Simulation summary

MgZn3O4, (100) film, about 11 Å thick by HSE12 -> conduction band minimum below the vacuum level 2.65 eV
In2HfO5 in Cmcm, (001)-oriented surface, slab thickness = 10.7 Å by MVS -> conduction band minimum below the vacuum level 2.98 eV